First-principles data

[DFT-r2SCAN] CdZn3Te4 in P3m1, +0.5% uniaxial strain along [0001]: theoretical electronic band gap = 1.31 eV
[MACE-MPA-0 (machine-learned potential)] wurtzite SiC, (112̄0)-plane biaxial strain: +2%: lowest zone-centre optic mode frequency (negative when imaginary) = 257.7 cm⁻¹